Computed values

- L12 Pt3Sn (Pm-3m), r2SCAN structure: r2SCAN + SOC + Boltzmann transport with a constant mean free path (remark: the same calculation in r2SCAN missed its lab check; the lattice has imaginary phonons at 295 K in one or more functionals; the mean Hall coefficient's sign depends on the scattering that is assumed) 295 K Hall concentration (unsigned, from the mean Hall coefficient) 0.438 ×10²² cm⁻³, ratio of Hall mobility to mean free path (in nm) at 295 K 3.86 cm2/V·s
- rock-salt lanthanum monotelluride (Fm-3m), r2SCAN-relaxed structure: r2SCAN + Boltzmann transport with a constant mean free path (remark: this method missed its lab check; without dispersion, so weakly bound layers or chains may lie too far apart) 295 K Hall concentration (unsigned, from the mean Hall coefficient) 1.90 ×10²² cm⁻³, ratio of Hall mobility to mean free path (in nm) at 295 K 2.33 cm2/V·s